Computed values

formula & space group & system & method & remark & result \\
\hline
Pd4InGaAl4 & C2/m & -1% uniaxial strain along [001] & optB86b-vdW & - & density of states within about 0.2 eV of the Fermi energy 0.259 states/eV per atom \\
cubic CaMgScIn & No. 216 & - & optB88-vdW & - & density of states within about 0.2 eV of the Fermi energy 0.677 states/eV per atom; mean magnitude of the group velocity on the Fermi surface 2.944 10⁵ m/s \\
cubic NbW & No. 227 & -3% uniaxial deformation along [001], cell otherwise fixed & HSE06 & without LO-TO splitting & maximum zone-center phonon frequency (no LO-TO splitting) 272 cm-1 \\
tetragonal ScTaGa & No. 129 & - & SG4 & - & V/N 19 Å³ per atom \\
tetragonal Ba2InO3F & No. 129 & +1% (001) biaxial strain & PBEsol & - & energy difference ΔE with respect to the unstrained lattice 1.591 meV per atom; mean biaxial stress (tension positive) 1.470 GPa \\
Mg2Al3InSe8 & R-3m & - & r²SCAN+D3(BJ) & - & average electronic part of the relative permittivity 6.330; directionally averaged long-wavelength refractive index 2.516 \\
orthorhombic Ra3CaO4 & No. 65 & - & optPBE-vdW & - & compression modulus 68 GPa \\
rhombohedral Sc2MoAl3 & No. 166 & - & PBEsol & - & compression modulus 111 GPa \\
tetragonal MgTiGa2 & No. 123 & - & r2SCAN & - & V/N 16 Å³ per atom \\
ScInW2N6 & Pm & -3% biaxial strain in the (100) plane & PBEsol & without LO-TO splitting & maximum zone-center phonon frequency (no LO-TO splitting) 974 cm-1 \\
cubic Mg3NBi & No. 221 & pressurized to 20 GPa & PBEsol & without LO-TO splitting & maximum zone-center phonon frequency (no LO-TO splitting) 599 cm-1 \\
RuCuBi2O6 & R3 & at 6 GPa & LDA & not the ground state & magnetization M 0.0 μB per atom \\